DFT results

* CuHf2Si4(110) surface (space group Cmcm), terminated by Hf over Si, Si and Cu: DFT (r2SCAN) surface energy per unit area 2.07 J/m^2
* Sc5SbS4(001) surface (space group Immm), terminated by half a layer of ScSb over S: DFT (r2SCAN) surface energy per unit area 0.62 J/m^2
* SrN2O6(110) surface (space group Pa-3), terminated by half a layer of O over NO2: DFT (r2SCAN) surface energy per unit area 0.32 J/m^2
* Mn2O4B(10-1) surface (space group P2_1/c), terminated by Mn2O3B over O: r2SCAN+U surface energy per unit area 0.85 J/m^2
* delafossite ScAgO2(01-12) surface, terminated by O over AgSc: DFT (r2SCAN) surface energy per unit area 0.85 J/m^2
* Y3AgO6 (space group P-1), (1-10) surface, ending in O over O and O: DFT (r2SCAN) surface energy per unit area 0.92 J/m^2
* CuRb4Si2O7(10-1) surface (space group P-1), terminated by Rb over Rb and 2 O: DFT (r2SCAN) surface energy per unit area 0.35 J/m^2
* AlLa(001) surface (space group Cmcm), terminated by half a layer of Al over La2Al: DFT (r2SCAN) surface energy per unit area 1.02 J/m^2
* kappa-Mo4Zr9B(10-11) surface, terminated by half a layer of Mo over Zr: DFT (r2SCAN) surface energy per unit area 2.15 J/m^2
* AlZn3Nb2(01-12) surface (space group R-3m), terminated by half a layer of Zn over Nb: DFT (r2SCAN) surface energy per unit area 2.34 J/m^2
* perovskite PdLaO3(001) surface, terminated by 2 O over O: DFT (r2SCAN) surface energy per unit area 0.90 J/m^2
* C8H12Li2N2O13 (space group P21/m), (100) surface, ending in 2 H over H2O4: r2SCAN+rVV10 surface energy per unit area 0.37 J/m^2
* Mo2Y2C3(001) surface (space group C2/m), terminated by Mo over C: DFT (r2SCAN) surface energy per unit area 1.88 J/m^2
* GaInZnSe4(110) surface (space group I-4), terminated by half a layer of InSe2 over Se: r2SCAN+rVV10 surface energy per unit area 0.77 J/m^2
* pyrite-type MgTe2(210) surface, terminated by half a layer of Mg over Te: r2SCAN+rVV10 surface energy per unit area 0.56 J/m^2
* AlInZn2La(112) surface (space group I-4m2), terminated by Zn over LaInAl: DFT (r2SCAN) surface energy per unit area 1.03 J/m^2